First-principles data

Within binary-encounter-Bethe (BEB) theory on G0W0 levels//ωB97X-D3(BJ), gaseous MoMeCl3 (name: trichloro(methyl)molybdenum) (remark: not checked against measurements) is found to have a total electron-impact ionization cross section Q_ion(70 eV) of 18.6 Å², a total electron-impact ionization cross section Q_ion(100 eV) of 17.9 Å², a total electron-impact ionization cross section Q_ion(200 eV) of 13.9 Å², a total electron-impact ionization cross section Q_ion(500 eV) of 8.04 Å² and a total electron-impact ionization cross section Q_ion(1000 eV) of 4.83 Å².